compound & functional & remark & vacancy-mediated migration barrier of substitutional In on Cu sites along [1$\bar{1}$0], as an In–vacancy pair [eV] & vacancy-mediated migration barrier of substitutional In on Cu sites along [11$\bar{2}$], as an In–vacancy pair [eV] \\
\hline
In GB diffusion in fcc Cu (along the Σ3(111)[1$\bar{1}$0] STGB) & RPBE & the same calculation in r2SCAN missed its lab check & 0.69 & 0.69 \\